Computed values

Compound	Space group	System	Theory	Remark	Result
polar dissociation of an isolated CClI3 molecule to CClI2⁺ and I⁻ by electron impact	-	-	CCSD(T)//ωB97X-D3(BJ)	not checked against measurements	thermochemical reaction threshold ΔE(0 K) 6.25 eV
gaseous AlCl3(CO)⁺	-	doublet, cation of: carbonyltrichloroaluminium	ωB97X-D3(BJ)	-	highest chlorine atomic spin population (Hirshfeld) 0.50; Hirshfeld spin on the bound CO 0.00
α-quartz SiO2	P3221	Ge on Si's site next to interstitial H, charge -1, atom: O with 1 H at 0.98 Å and 1 Si at 1.59 Å, 1.0 Å from the defect	r2SCAN	-	QTAIM atomic charge of O in the ground state -1.51 e; change in O Bader charge relative to the perfect crystal 0.12 e
the gas-phase dissociative electron attachment e⁻ + P(OH)3 → P(OH)2 + OH⁻	-	-	B2GP-PLYP-D3(BJ)//ωB97X-D3(BJ)	not checked against measurements	thermochemical reaction threshold ΔE(0 K) 2.68 eV
LiRhAl2	Fm-3m	-	r2SCAN + SOC + Boltzmann transport	the same calculation in r2SCAN missed its lab check	intrinsic (phonon-limited) resistivity ρ at 295 K 8.70 uOhm cm; intrinsic (phonon-limited) resistivity ρ at 373 K 11.4 uOhm cm; intrinsic (phonon-limited) resistivity ρ at 673 K 21.2 uOhm cm
amorphous 1:1:4 indium-gallium-zinc oxide	-	O atom (bonded to 3 In and 1 Zn at 2.06 to 2.33 Å), defect-free, quenched sample 2	r2SCAN with semicore states	such values missed their lab check; a learned potential made the glass	nuclear quadrupole coupling constant C_Q of ¹⁷O -2.43 MHz
HfSi	Pnma	0.2 at.% excess Hf	PBEsol + dilute-defect thermodynamics	the same calculation in r2SCAN missed its lab check on diffusion in compounds; a lower path may exist	Ea^eff (V_Hf, a axis, 300 °C), formation + migration 8.46 eV; effective activation energy for diffusion along a via the Si antisite-vacancy pair at 300 °C (formation + migration) 15.16 eV; effective activation energy for divacancy-mediated diffusion along the a axis at 300 °C (formation + migration) 6.17 eV; Ea,eff(Hf_i, ∥a, 300 °C), formation plus migration 7.45 eV
gas-phase reaction Ru(C6H6) + Si(NH2)4 → RuH(NHSi(NH2)3)(C6H6)	-	second reactant: a molecular model of an amino group; surface modeled: silicon nitride	ωB97M-V//ωB97X-D3(BJ) (ωB97X-V for some structures)	not checked against measurements; the new group bends back onto the metal, which a surface may not allow	enthalpy change from reactants to products at 298 K -187.6 kJ/mol; ΔG of reaction at 100 °C and 1 bar -119.5 kJ/mol; ΔG of reaction at 200 °C and 1 bar -100.3 kJ/mol; ΔG of reaction at 300 °C and 1 bar -81.0 kJ/mol; ΔG of reaction at 400 °C and 1 bar -61.7 kJ/mol
gas-phase reaction MoHI3 → MoI2 + HI	-	-	CCSD(T)//PBE0-D3(BJ)	not checked against measurements	reaction enthalpy change, ΔH_rxn (298 K) 199.0 kJ/mol
isolated GaN(10-10) slab of 6 cation planes built from the P6_3mc wurtzite phase	-	bare	one-shot HSE06 on r2SCAN+rVV10 orbitals and geometries	this method missed its lab check; the k-mesh can miss a band edge	E_vac − E_VBM(bulk) averaged over both surfaces 6.60 eV
TS of the silylation PtCl2(CO)2(g) + SiH4(g) → Pt(SiH3)Cl(CO)2(g) + HCl(g)	-	singlet path, step 1 of 2	ωB97X-D3(BJ)	-	modulus of the imaginary frequency ω‡ 195 cm-1; Pt–H bond length (additional bond between the reactants) 1.75 angstrom; Pt-H MBO (additional reactant–reactant bond) 0.29; Hirshfeld group charge Q of the atoms originating from the first reactant -0.03 e
hcp Ru(11-20) roughened by a compact island of about half a monolayer of its own atoms	-	80 Å² surface cell	LAK + Boltzmann transport	the same calculation in r2SCAN missed its lab check	diffuse scattering fraction 1 - p (0 for specular scattering) 0.773; surface-scattering contribution to the resistivity–thickness product per surface, thick-film limit, averaged over current directions 5.93 μΩ cm nm; one surface's contribution to (ρ − ρ0)d in a thick film with current along [0001] 3.42 μΩ cm nm; one surface's contribution to (ρ − ρ0)d in a thick film with current along [1-100] 8.44 μΩ cm nm